At the HSE06 hybrid DFT level, BeCu2I4 (space group I-42m) shows a bulk modulus of 22 GPa. At the DFT (PBEsol) level, ScZrTaO6 (space group P-31c) (at the lattice parameters of ScTiTaO6) shows a bulk modulus of 234 GPa. At the GFN1-xTB (tight binding) level, NbW6 (space group C2/m) shows a bulk modulus of 295 GPa. At the DFT (PBEsol) level, MgCoGe (space group P4/nmm) shows a bulk modulus of 101 GPa. According to SevenNet-0 (machine-learned potential), InGa4Al2As7 (space group R3m) has a bulk modulus of 57 GPa. According to SevenNet-l3i5 (machine-learned potential), ZrSiS4 (space group I41/a) has a bulk modulus of 86 GPa. According to SevenNet-0 (machine-learned potential), Rh5NiCu4 (space group P3m1) has a bulk modulus of 197 GPa. At the DFT (PBEsol) level, KAt (space group Fm-3m) shows a bulk modulus of 11 GPa.